DFT results

Calculations on Mg₂Sr₂BaAs₄ (No. 12) with r2SCAN yield a mass per unit volume of 4.397 g cm⁻³, an average nearest-neighbor distance of 2.817 Å, a lattice parameter along the a axis of 16.76 Å, a cell length b of 4.415 Å, a c lattice constant of 7.340 Å and an angle between the a and c axes of the conventional cell of 113.2 deg.